Boltzmann equation in r²SCAN, with Hg's mass set to 112.4 run on monoclinic HgCd₂S₃ (space group Cc, no. 9), temperature: 300, mass of: Hg, mass: 112.4 finished: average lattice thermal conductivity at 300 K (BTE, r2SCAN) with the atomic mass of one element changed = 1.93 W/(m K), r2SCAN Boltzmann-transport lattice thermal conductivity κl along the best-conducting direction at 300 K after mass substitution on one element = 2.02 W/(m K), smallest principal component of the lattice thermal conductivity tensor at 300 K from the Boltzmann transport equation with r²SCAN and a modified mass for one element = 1.87 W/(m K), ratio of κph along the most conductive direction to that along the least conductive at 300 K with one element assigned a different mass (Boltzmann transport, r²SCAN meta-GGA) = 1.08, direction-averaged κL at 300 K without isotope scattering (r2SCAN phonon BTE, modified atomic mass for one element) = 1.95 W/(m K), average phonon linewidth-to-frequency ratio at 300 K from the r2SCAN Boltzmann transport equation with the mass of one element modified = 2.69 %